Relaxed structures from a DFT study of these cases:
- interstitial P in ZrSi2 (Cmcm)
- a neutral Si vacancy in ZrSi2 (Cmcm); the lowest of the inequivalent Si sites
- P trapped at a vacancy of Si in ZrSi2 (Cmcm); the lowest of the inequivalent Si sites
- a neutral Zr vacancy in ZrSi2 (Cmcm)
- P trapped at a vacancy of Zr in ZrSi2 (Cmcm)
- P migration by the interstitial mechanism in ZrSi2 (Cmcm); at rest P takes a site of Si and pushes that atom out

They can include metastable forms, forms that only their symmetry keeps from distorting, and reference structures, such as a clean host or a free molecule. Many lattices were held, and may come from another functional. Learned potentials proposed many of the starting structures, and made any amorphous part.

A supercell (1 P, 80 Si and 40 Zr atoms), relaxed in r2SCAN:
121
Lattice="-9.219 -7.4335 -7.3321 -9.219 -7.4335 7.3321 -9.219 7.4335 7.3321" pbc="T T T"
Si -11.076 -6.666 -4.574
Si -14.738 -8.192 -2.749
Si -11.063 -8.199 -2.75
Zr -12.917 -5.852 -2.75
Zr -9.217 -5.861 -2.75
Si -14.771 -3.714 -2.749
Si -11.071 -3.728 -2.749
Si -7.371 -3.726 -2.75
Si -14.692 -11.14 -0.874
Zr -16.587 -9.015 -0.921
Zr -12.893 -9.002 -0.912
Si -14.756 -6.673 -0.911
Si -11.076 -6.666 -0.925
Si -16.605 -3.698 -0.92
Si -12.935 -3.704 -0.933
Si -9.217 -3.711 -0.942
Si -5.5 -3.703 -0.94
Zr -14.763 -1.565 -0.919
Zr -11.064 -1.582 -0.915
Zr -7.374 -1.577 -0.919
Zr -3.679 -1.56 -0.919
Si -18.445 -8.207 0.911
Si -14.754 -8.208 0.915
Si -11.065 -8.197 0.914
Zr -16.599 -5.854 0.92
Zr -12.921 -5.854 0.917
Zr -9.218 -5.888 0.872
Si -18.441 -3.713 0.913
Si -14.783 -3.717 0.892
Si -11.108 -3.731 0.887
Si -7.323 -3.723 0.875
Si -16.59 -0.756 0.913
Si -12.902 -0.782 0.921
Si -9.226 -0.774 0.923
Si -5.535 -0.775 0.918
Si -1.845 -0.763 0.919
Zr -18.437 -13.321 0.961
Si -16.542 -11.157 0.958
Si -9.191 -3.743 2.425
Zr -20.284 -9.015 2.748
Si -18.443 -6.674 2.749
Si -11.053 -6.658 2.746
Si -20.269 -3.706 2.747
Si -16.61 -3.71 2.748
Si -12.987 -3.713 2.714
Si -5.473 -3.706 2.707
Zr -18.436 -1.566 2.749
Zr -14.762 -1.578 2.744
Zr -3.674 -1.569 2.745
Si -12.9 0.757 2.742
Si -9.227 0.821 2.714
Si -5.537 0.76 2.743
Si -18.436 -11.144 2.775
Si -14.72 -11.137 2.772
Zr -16.593 -9.01 2.752
Zr -12.898 -8.994 2.752
Si -14.762 -6.68 2.751
Zr -11.072 -1.618 2.765
Zr -7.367 -1.582 2.755
Si -16.58 0.766 2.757
Si -22.118 -8.207 4.583
Si -18.443 -8.207 4.583
Si -14.762 -8.211 4.583
Si -11.05 -8.163 4.582
Zr -23.932 -5.883 4.583
Zr -20.275 -5.861 4.583
Zr -16.611 -5.867 4.583
Zr -12.952 -5.871 4.583
Zr -9.225 -5.708 4.582
Si -22.082 -3.72 4.583
Si -18.439 -3.718 4.583
Si -14.804 -3.728 4.582
P -11.443 -3.718 4.582
Si -7.034 -3.737 4.583
Si -9.236 -2.942 4.582
Si -16.589 -0.765 4.582
Si -12.925 -0.747 4.582
Si -9.231 -0.576 4.583
Zr -14.739 1.585 4.582
Zr -11.065 1.597 4.583
Zr -7.377 1.594 4.582
Si -12.895 3.723 4.583
Si -9.22 3.728 4.583
Si -22.115 -6.685 6.419
Si -18.443 -6.675 6.416
Si -14.762 -6.68 6.413
Si -11.053 -6.657 6.418
Si -25.826 -6.64 6.411
Si -20.269 -3.706 6.418
Si -16.61 -3.71 6.417
Zr -18.435 -1.566 6.417
Zr -14.762 -1.578 6.42
Zr -11.072 -1.617 6.4
Si -16.58 0.766 6.408
Si -12.9 0.757 6.423
Si -11.055 3.739 6.413
Zr -9.22 5.872 6.421
Si -12.987 -3.713 6.45
Si -9.227 0.821 6.451
Si -9.192 -3.743 6.74
Zr -16.599 -5.854 8.245
Zr -12.92 -5.854 8.248
Zr -20.284 -5.848 8.24
Si -12.902 -0.782 8.244
Zr -14.736 1.581 8.245
Si -12.883 3.723 8.226
Zr -23.955 -5.853 8.252
Si -22.102 -3.711 8.271
Si -18.44 -3.714 8.253
Si -14.783 -3.717 8.273
Si -11.108 -3.731 8.278
Si -16.59 -0.757 8.252
Zr -11.065 1.586 8.257
Si -20.274 -3.695 10.084
Si -16.605 -3.698 10.085
Si -12.935 -3.704 10.098
Zr -18.439 -1.561 10.076
Zr -14.763 -1.565 10.085
Si -12.896 0.749 10.078
Si -16.606 0.793 10.086
Si -16.609 -0.722 11.915

A supercell (1 P, 80 Si and 40 Zr atoms), relaxed in r2SCAN:
121
Lattice="-9.219 -7.4335 -7.3321 -9.219 -7.4335 7.3321 -9.219 7.4335 7.3321" pbc="T T T"
Si -11.063 -6.68 -4.572
Si -14.744 -8.183 -2.753
Si -11.063 -8.208 -2.744
Zr -12.909 -5.857 -2.739
Zr -9.217 -5.856 -2.738
Si -14.779 -3.728 -2.728
Si -11.063 -3.725 -2.719
Si -7.347 -3.727 -2.728
Si -14.717 -11.143 -0.911
Zr -16.555 -8.981 -0.918
Zr -12.902 -9.007 -0.915
Si -14.745 -6.659 -0.915
Si -11.063 -6.67 -0.913
Si -16.61 -3.718 -0.917
Si -12.914 -3.702 -0.92
Si -9.212 -3.703 -0.919
Si -5.516 -3.718 -0.916
Zr -14.762 -1.577 -0.92
Zr -11.063 -1.568 -0.923
Zr -7.364 -1.577 -0.92
Zr -3.687 -1.587 -0.914
Zr -18.444 -13.284 0.934
Si -18.45 -8.226 0.908
Si -14.742 -8.184 0.919
Si -11.063 -8.215 0.912
Zr -16.606 -5.87 0.914
Zr -12.905 -5.854 0.915
Zr -9.221 -5.854 0.916
Si -18.447 -3.738 0.914
Si -14.782 -3.727 0.891
Si -11.063 -3.722 0.879
Si -7.344 -3.727 0.892
Si -12.916 -0.765 0.905
Si -9.211 -0.765 0.906
Si -16.598 -0.75 0.92
Si -5.527 -0.75 0.92
Si -16.543 -11.158 0.964
Si -1.844 -0.839 0.962
Zr -12.909 -9.012 2.747
Si -18.433 -6.677 2.747
Si -11.063 -6.692 2.743
Si -20.282 -3.722 2.747
Si -16.612 -3.721 2.73
Si -12.947 -3.705 2.684
Si -9.18 -3.704 2.684
Si -5.514 -3.721 2.73
Zr -14.757 -1.582 2.743
Zr -11.063 -1.56 2.699
Zr -7.369 -1.582 2.743
Si -16.598 0.779 2.75
Si -12.907 0.758 2.746
Si -9.219 0.758 2.746
Si -5.527 0.779 2.749
Si -14.724 -11.15 2.773
Si -18.391 -11.141 2.799
Zr -20.282 -8.982 2.784
Zr -16.582 -9.009 2.754
Si -14.74 -6.653 2.754
Zr -18.433 -1.587 2.757
Zr -3.693 -1.587 2.757
P -11.063 -3.697 4.228
Si -11.063 -8.267 4.55
Si -14.79 -3.721 4.54
Si -7.336 -3.721 4.54
Si -22.138 -8.197 4.589
Si -18.426 -8.197 4.589
Si -14.745 -8.182 4.583
Zr -23.964 -5.859 4.579
Zr -20.282 -5.866 4.579
Zr -16.6 -5.859 4.579
Zr -12.887 -5.818 4.583
Zr -9.24 -5.817 4.584
Si -22.118 -3.73 4.582
Si -18.446 -3.73 4.582
Si -12.901 -0.774 4.581
Si -9.226 -0.775 4.581
Si -16.6 -0.75 4.579
Zr -14.74 1.57 4.587
Zr -11.063 1.567 4.578
Zr -7.386 1.569 4.586
Si -12.898 3.7 4.587
Si -9.228 3.7 4.587
Si -11.063 -6.862 6.422
Si -25.817 -6.657 6.416
Si -22.13 -6.664 6.414
Si -18.435 -6.664 6.414
Si -14.747 -6.657 6.416
Si -11.062 -4.495 6.391
Si -20.282 -3.716 6.416
Si -16.628 -3.71 6.421
Si -13.242 -3.691 6.443
Si -8.884 -3.691 6.444
Zr -11.063 -1.719 6.394
Zr -18.443 -1.574 6.417
Zr -14.79 -1.548 6.414
Si -12.894 0.733 6.416
Si -9.232 0.732 6.416
Si -16.6 0.775 6.417
Si -11.063 3.708 6.417
Zr -9.22 5.847 6.418
Zr -20.282 -5.857 8.245
Si -12.895 -0.792 8.241
Zr -14.74 1.564 8.247
Si -12.899 3.696 8.247
Zr -23.957 -5.857 8.254
Zr -16.607 -5.857 8.254
Zr -12.901 -5.851 8.266
Si -22.118 -3.725 8.251
Si -18.447 -3.725 8.251
Si -14.801 -3.725 8.296
Si -16.602 -0.751 8.251
Zr -11.063 1.56 8.252
Si -11.062 -3.703 8.576
Si -20.282 -3.716 10.085
Si -16.621 -3.717 10.105
Si -12.954 -3.707 10.131
Zr -18.436 -1.579 10.079
Zr -14.763 -1.575 10.086
Si -16.605 0.781 10.086
Si -12.912 0.757 10.079
Si -16.6 -0.748 11.915

A supercell (1 P, 79 Si and 40 Zr atoms), relaxed in r2SCAN:
120
Lattice="-9.219 -7.4335 -7.3321 -9.219 -7.4335 7.3321 -9.219 7.4335 7.3321" pbc="T T T"
Si -11.062 -6.611 -4.573
Si -14.742 -8.205 -2.757
Si -11.062 -8.193 -2.76
Zr -12.911 -5.858 -2.753
Zr -9.215 -5.858 -2.752
Si -11.062 -3.728 -2.751
Si -14.754 -3.726 -2.748
Si -7.371 -3.726 -2.748
Si -14.747 -11.145 -0.917
Zr -16.59 -9.013 -0.918
Zr -12.902 -9.011 -0.925
Si -14.749 -6.675 -0.918
Si -11.062 -6.666 -0.919
Si -16.598 -3.712 -0.917
Si -12.908 -3.713 -0.917
Si -9.218 -3.713 -0.918
Si -5.527 -3.712 -0.917
Zr -14.753 -1.581 -0.917
Zr -11.063 -1.58 -0.916
Zr -7.372 -1.581 -0.917
Zr -3.662 -1.581 -0.887
Zr -18.444 -13.291 0.916
Si -16.584 -11.156 0.916
Si -18.434 -8.208 0.916
Si -14.745 -8.204 0.916
Si -11.062 -8.198 0.917
Zr -16.593 -5.862 0.916
Zr -12.905 -5.862 0.917
Zr -9.22 -5.862 0.916
Si -18.444 -3.744 0.917
Si -14.752 -3.728 0.917
Si -11.062 -3.728 0.916
Si -7.373 -3.728 0.917
Si -16.59 -0.77 0.917
Si -12.908 -0.768 0.917
Si -9.217 -0.768 0.916
Si -5.535 -0.771 0.917
P -1.844 -0.701 0.917
Si -18.435 -11.143 2.748
Zr -20.282 -9.014 2.749
Si -20.282 -3.728 2.745
Si -16.598 -3.712 2.75
Si -5.527 -3.712 2.75
Zr -18.463 -1.581 2.721
Zr -14.753 -1.581 2.75
Zr -11.062 -1.58 2.749
Zr -7.372 -1.581 2.75
Zr -3.662 -1.581 2.721
Si -16.593 0.763 2.747
Si -12.907 0.762 2.75
Si -9.218 0.762 2.75
Si -5.532 0.762 2.747
Si -14.747 -11.145 2.75
Zr -16.59 -9.013 2.751
Zr -12.902 -9.011 2.758
Si -18.436 -6.675 2.75
Si -14.749 -6.675 2.751
Si -11.062 -6.666 2.752
Si -12.908 -3.713 2.751
Si -9.218 -3.713 2.75
Si -22.127 -8.205 4.583
Si -18.437 -8.205 4.583
Si -14.742 -8.205 4.59
Si -11.063 -8.193 4.593
Zr -23.969 -5.861 4.584
Zr -20.282 -5.862 4.582
Zr -16.594 -5.861 4.584
Zr -12.911 -5.859 4.585
Zr -9.214 -5.858 4.585
Si -22.124 -3.725 4.575
Si -18.439 -3.725 4.575
Si -14.754 -3.726 4.581
Si -11.062 -3.728 4.584
Si -7.371 -3.726 4.581
Si -16.602 -0.771 4.575
Si -12.908 -0.771 4.582
Si -9.217 -0.771 4.582
Zr -14.75 1.572 4.581
Zr -11.063 1.572 4.583
Zr -7.375 1.572 4.581
Si -12.905 3.709 4.59
Si -9.22 3.709 4.59
Si -25.812 -6.671 6.419
Si -22.126 -6.671 6.415
Si -18.437 -6.671 6.415
Si -14.752 -6.671 6.418
Si -11.062 -6.61 6.405
Si -20.281 -3.712 6.413
Si -16.597 -3.711 6.415
Si -12.909 -3.71 6.417
Si -9.216 -3.71 6.417
Zr -18.442 -1.577 6.407
Zr -14.755 -1.579 6.414
Zr -11.062 -1.58 6.416
Si -16.595 0.759 6.414
Si -12.908 0.758 6.415
Si -9.217 0.758 6.415
Si -11.062 3.706 6.42
Zr -9.244 5.853 6.445
Zr -23.968 -5.858 8.249
Zr -20.282 -5.86 8.249
Zr -16.595 -5.858 8.249
Zr -12.9 -5.858 8.248
Si -22.122 -3.724 8.249
Si -18.441 -3.724 8.249
Si -14.76 -3.723 8.249
Si -11.063 -3.725 8.248
Si -16.599 -0.771 8.249
Si -12.91 -0.775 8.248
Zr -14.751 1.571 8.249
Zr -11.063 1.555 8.249
Si -12.9 3.69 8.249
Si -20.281 -3.712 10.084
Si -16.597 -3.711 10.082
Si -12.909 -3.71 10.079
Zr -18.442 -1.578 10.09
Zr -14.754 -1.579 10.083
Si -16.595 0.759 10.083
Si -12.908 0.758 10.082
Si -16.602 -0.771 11.922

A supercell (1 P, 79 Si and 40 Zr atoms), relaxed in r2SCAN:
120
Lattice="-9.219 -7.4335 -7.3321 -9.219 -7.4335 7.3321 -9.219 7.4335 7.3321" pbc="T T T"
Si -11.062 -6.673 -4.584
Si -11.061 -8.2 -2.75
Si -14.75 -3.725 -2.751
Si -11.065 -3.724 -2.751
Si -7.403 -3.725 -2.777
Si -14.75 -8.2 -2.749
Zr -12.904 -5.861 -2.749
Zr -9.218 -5.858 -2.75
Si -14.75 -11.143 -0.916
Zr -16.594 -9.011 -0.916
Zr -12.906 -9.01 -0.916
Si -14.75 -6.669 -0.916
Si -11.061 -6.67 -0.916
Si -16.595 -3.711 -0.916
Si -12.905 -3.711 -0.916
Si -9.214 -3.712 -0.916
P -5.531 -3.711 -0.916
Zr -14.75 -1.577 -0.916
Zr -11.061 -1.578 -0.916
Zr -7.354 -1.609 -0.916
Zr -3.708 -1.609 -0.917
Zr -18.439 -13.294 0.916
Si -16.596 -11.159 0.915
Si -18.439 -8.2 0.918
Si -14.75 -8.2 0.916
Si -11.061 -8.2 0.918
Zr -16.596 -5.86 0.916
Zr -12.904 -5.86 0.916
Zr -9.218 -5.858 0.917
Si -18.435 -3.724 0.918
Si -14.75 -3.725 0.918
Si -11.065 -3.724 0.919
Si -7.403 -3.725 0.944
Si -16.593 -0.763 0.917
Si -12.907 -0.763 0.917
Si -9.212 -0.771 0.911
Si -1.85 -0.771 0.91
Si -5.531 -0.745 0.925
Si -18.443 -11.145 2.744
Zr -16.594 -9.011 2.75
Zr -12.907 -9.011 2.75
Si -14.75 -6.66 2.743
Si -16.594 -3.712 2.749
Si -12.906 -3.712 2.749
Si -5.531 -3.708 2.746
Zr -18.435 -1.577 2.749
Zr -14.75 -1.582 2.745
Zr -11.065 -1.577 2.749
Zr -7.374 -1.578 2.749
Zr -3.687 -1.578 2.749
Si -9.219 0.761 2.748
Si -14.75 -11.141 2.754
Zr -20.284 -9.011 2.751
Si -18.439 -6.672 2.751
Si -11.062 -6.673 2.751
Si -20.276 -3.711 2.755
Si -9.224 -3.711 2.755
Si -16.587 0.769 2.755
Si -12.914 0.769 2.755
Si -5.531 0.774 2.756
Si -22.126 -8.197 4.582
Si -18.431 -8.204 4.589
Si -14.75 -8.179 4.574
Si -11.069 -8.205 4.589
Zr -23.969 -5.857 4.58
Zr -20.28 -5.86 4.583
Zr -16.594 -5.861 4.583
Zr -12.906 -5.861 4.583
Zr -9.219 -5.86 4.583
Si -22.124 -3.726 4.585
Si -18.436 -3.726 4.586
Si -14.75 -3.728 4.583
Si -11.064 -3.726 4.585
Si -7.376 -3.726 4.584
Si -16.589 -0.768 4.578
Si -12.911 -0.769 4.578
Si -9.22 -0.766 4.582
Zr -14.75 1.607 4.606
Zr -11.062 1.575 4.582
Zr -7.377 1.573 4.583
Si -12.878 3.709 4.555
Si -9.216 3.709 4.581
Si -25.811 -6.668 6.416
Si -22.127 -6.668 6.416
Si -18.44 -6.669 6.416
Si -14.75 -6.665 6.416
Si -11.06 -6.669 6.416
Si -20.28 -3.712 6.416
Si -16.593 -3.713 6.416
Si -12.907 -3.713 6.416
Si -9.22 -3.712 6.416
Zr -18.435 -1.578 6.416
Zr -14.75 -1.582 6.416
Zr -11.065 -1.578 6.416
Si -16.602 0.746 6.416
Si -12.898 0.746 6.415
Si -9.22 0.764 6.416
Si -11.067 3.721 6.416
Zr -9.22 5.855 6.416
Zr -20.281 -5.86 8.248
Zr -16.594 -5.861 8.249
Zr -12.906 -5.862 8.248
Si -22.124 -3.726 8.247
Si -18.436 -3.726 8.246
Si -14.75 -3.728 8.249
Si -11.064 -3.726 8.246
Zr -14.75 1.607 8.225
Zr -11.063 1.576 8.249
Zr -23.969 -5.858 8.251
Si -16.589 -0.769 8.253
Si -12.911 -0.768 8.253
Si -12.877 3.709 8.276
Si -20.276 -3.711 10.076
Si -16.594 -3.712 10.082
Si -12.906 -3.712 10.082
Zr -18.435 -1.577 10.083
Zr -14.75 -1.582 10.087
Si -16.586 0.769 10.076
Si -12.914 0.769 10.076
Si -16.593 -0.763 11.914

A supercell (1 P, 80 Si and 39 Zr atoms), relaxed in r2SCAN:
120
Lattice="-9.219 -7.4335 -7.3321 -9.219 -7.4335 7.3321 -9.219 7.4335 7.3321" pbc="T T T"
Si -11.051 -6.696 -4.598
Zr -12.906 -5.861 -2.757
Zr -9.221 -5.856 -2.752
Si -14.747 -3.722 -2.753
Si -11.066 -3.722 -2.753
Si -7.389 -3.713 -2.771
Si -14.754 -8.185 -2.744
Si -11.058 -8.185 -2.744
Si -14.752 -11.143 -0.917
Zr -16.594 -9.002 -0.917
Zr -12.906 -9.007 -0.917
Si -14.749 -6.654 -0.916
Si -11.063 -6.655 -0.916
Si -5.627 -3.776 -0.916
Si -16.6 -3.709 -0.916
Si -12.906 -3.711 -0.916
Si -9.212 -3.709 -0.916
P -3.688 -2.433 -0.895
Zr -14.757 -1.576 -0.916
Zr -11.055 -1.576 -0.916
Zr -7.378 -1.572 -0.916
Zr -18.435 -13.286 0.909
Si -16.603 -11.155 0.913
Si -18.429 -8.212 0.921
Si -14.754 -8.186 0.911
Si -11.059 -8.186 0.911
Zr -16.592 -5.857 0.919
Zr -12.906 -5.861 0.925
Zr -9.221 -5.857 0.919
Si -18.424 -3.714 0.937
Si -14.747 -3.722 0.92
Si -11.066 -3.722 0.92
Si -7.388 -3.714 0.937
Si -16.602 -0.761 0.916
Si -12.906 -0.768 0.912
Si -9.21 -0.761 0.916
Si -5.437 -0.783 0.874
Si -1.938 -0.782 0.874
Si -18.44 -11.143 2.744
Si -14.769 -11.14 2.733
Zr -12.906 -9.015 2.72
Si -18.432 -6.669 2.75
Zr -18.447 -1.566 2.741
Zr -14.753 -1.572 2.749
Zr -11.06 -1.572 2.749
Zr -7.365 -1.566 2.741
Si -5.542 0.737 2.734
Si -16.599 0.766 2.749
Si -12.906 0.76 2.748
Si -9.214 0.766 2.749
Zr -20.279 -9.006 2.75
Zr -16.585 -8.999 2.757
Si -14.761 -6.7 2.767
Si -11.052 -6.699 2.767
Si -20.263 -3.707 2.766
Si -16.591 -3.71 2.755
Si -12.906 -3.71 2.755
Si -9.222 -3.71 2.755
Si -5.55 -3.707 2.766
Zr -3.687 -1.581 2.779
Si -12.907 3.655 4.49
Si -22.125 -8.203 4.587
Si -18.429 -8.195 4.584
Si -14.654 -8.221 4.627
Si -11.158 -8.22 4.626
Zr -23.974 -5.86 4.587
Zr -20.276 -5.86 4.587
Zr -16.597 -5.853 4.59
Zr -12.906 -5.85 4.569
Zr -9.216 -5.853 4.59
Si -22.125 -3.73 4.589
Si -18.428 -3.722 4.587
Si -14.752 -3.722 4.586
Si -11.06 -3.722 4.586
Si -7.384 -3.722 4.587
Si -16.603 -0.778 4.578
Si -12.907 -0.775 4.581
Si -9.21 -0.778 4.578
Zr -14.759 1.563 4.574
Zr -11.054 1.563 4.574
Zr -7.373 1.577 4.58
Si -9.205 3.72 4.562
Si -25.816 -6.665 6.415
Si -22.125 -6.668 6.415
Si -18.435 -6.665 6.415
Si -14.728 -6.702 6.415
Si -11.085 -6.703 6.415
Si -20.279 -3.71 6.415
Si -16.595 -3.707 6.416
Si -12.907 -3.709 6.416
Si -9.217 -3.707 6.416
Zr -18.438 -1.569 6.415
Zr -14.755 -1.572 6.415
Zr -11.058 -1.572 6.415
Si -16.599 0.756 6.416
Si -12.906 0.759 6.416
Si -9.213 0.756 6.416
Si -10.967 3.658 6.416
Zr -9.216 5.862 6.416
Zr -23.974 -5.86 8.244
Zr -20.276 -5.86 8.244
Zr -16.597 -5.853 8.241
Si -22.125 -3.73 8.244
Si -18.429 -3.722 8.245
Si -14.752 -3.722 8.245
Si -11.06 -3.722 8.245
Si -12.906 -0.777 8.249
Zr -12.906 -5.85 8.262
Si -16.603 -0.778 8.253
Zr -14.76 1.56 8.258
Zr -11.053 1.56 8.258
Si -12.907 3.643 8.353
Si -20.262 -3.706 10.066
Si -16.592 -3.71 10.077
Si -12.906 -3.71 10.077
Zr -18.447 -1.566 10.089
Zr -14.753 -1.572 10.082
Si -16.599 0.765 10.082
Si -12.906 0.757 10.084
Si -16.602 -0.762 11.916

A supercell (1 P, 80 Si and 39 Zr atoms), relaxed in r2SCAN:
120
Lattice="-9.219 -7.4335 -7.3321 -9.219 -7.4335 7.3321 -9.219 7.4335 7.3321" pbc="T T T"
Si -11.058 -6.718 -4.629
Si -11.065 -8.191 -2.756
Zr -12.903 -5.863 -2.772
Zr -9.231 -5.86 -2.763
Si -14.747 -3.725 -2.754
Si -11.066 -3.723 -2.757
Si -7.388 -3.718 -2.757
Si -14.748 -8.182 -2.75
Si -14.751 -11.144 -0.917
Zr -16.584 -8.999 -0.916
Zr -12.905 -9.008 -0.917
Si -14.739 -6.654 -0.917
Si -11.068 -6.662 -0.917
Si -16.587 -3.72 -0.917
Si -12.905 -3.713 -0.917
Si -9.214 -3.714 -0.917
Si -5.559 -3.71 -0.917
Si -3.545 -2.175 -0.937
Zr -14.762 -1.579 -0.917
Zr -11.057 -1.578 -0.917
Zr -7.38 -1.574 -0.917
Si -1.998 -0.842 0.807
Zr -18.448 -13.269 0.889
Si -16.599 -11.151 0.916
Si -18.423 -8.213 0.923
Si -14.748 -8.182 0.917
Si -11.065 -8.191 0.922
Zr -16.583 -5.861 0.922
Zr -12.903 -5.863 0.937
Zr -9.231 -5.86 0.929
Si -18.427 -3.73 0.922
Si -14.747 -3.725 0.92
Si -11.066 -3.723 0.923
Si -7.388 -3.718 0.923
Si -16.61 -0.758 0.911
Si -12.911 -0.773 0.913
Si -9.21 -0.762 0.915
Si -5.429 -0.795 0.852
Si -18.436 -11.139 2.745
Si -14.763 -11.145 2.737
Zr -12.914 -9.021 2.736
Zr -18.466 -1.569 2.715
Zr -14.76 -1.571 2.746
Zr -11.06 -1.57 2.748
Zr -7.36 -1.564 2.735
Si -5.532 0.733 2.715
Si -16.607 0.771 2.745
Si -12.913 0.759 2.746
Si -9.211 0.764 2.747
Zr -20.28 -9.003 2.75
Zr -16.579 -8.998 2.764
Si -18.431 -6.669 2.751
Si -14.751 -6.699 2.782
Si -11.058 -6.715 2.793
Si -20.275 -3.719 2.755
Si -16.596 -3.707 2.753
Si -12.906 -3.708 2.762
Si -9.216 -3.706 2.753
Si -5.543 -3.712 2.761
Zr -3.696 -1.587 2.764
Si -12.901 3.647 4.512
Si -22.13 -8.206 4.585
Si -18.429 -8.195 4.584
Si -14.649 -8.225 4.647
Zr -23.977 -5.86 4.585
Zr -20.281 -5.863 4.588
Zr -16.601 -5.847 4.588
Zr -12.885 -5.835 4.603
Zr -9.23 -5.834 4.61
Si -22.128 -3.734 4.585
Si -18.437 -3.719 4.578
Si -14.757 -3.715 4.582
Si -11.06 -3.697 4.587
Si -7.379 -3.718 4.581
Si -16.616 -0.772 4.573
Si -12.914 -0.777 4.58
Si -9.203 -0.78 4.575
Zr -11.053 1.544 4.572
Zr -14.758 1.57 4.582
Zr -7.364 1.572 4.576
Si -9.207 3.703 4.576
Si -11.211 -8.27 4.687
Si -25.814 -6.661 6.415
Si -22.13 -6.673 6.415
Si -18.436 -6.664 6.415
Si -14.739 -6.684 6.416
P -11.057 -6.705 6.415
Si -20.284 -3.712 6.415
Si -16.603 -3.703 6.415
Si -12.902 -3.68 6.415
Si -9.214 -3.682 6.415
Zr -18.449 -1.567 6.415
Zr -14.763 -1.566 6.415
Zr -11.059 -1.552 6.415
Si -16.61 0.766 6.415
Si -12.909 0.76 6.415
Si -9.203 0.754 6.415
Si -10.971 3.625 6.414
Zr -9.227 5.844 6.415
Zr -23.977 -5.86 8.245
Zr -20.28 -5.863 8.243
Zr -16.6 -5.847 8.242
Zr -12.885 -5.835 8.228
Si -22.128 -3.734 8.244
Si -14.757 -3.715 8.248
Si -11.06 -3.697 8.243
Zr -14.757 1.572 8.248
Si -18.437 -3.719 8.251
Si -16.616 -0.772 8.257
Si -12.914 -0.776 8.251
Zr -11.055 1.546 8.258
Si -12.902 3.657 8.31
Si -20.274 -3.719 10.074
Si -16.595 -3.707 10.077
Si -12.906 -3.708 10.068
Zr -18.466 -1.569 10.115
Zr -14.76 -1.571 10.084
Si -16.607 0.772 10.085
Si -12.913 0.761 10.084
Si -16.61 -0.757 11.919
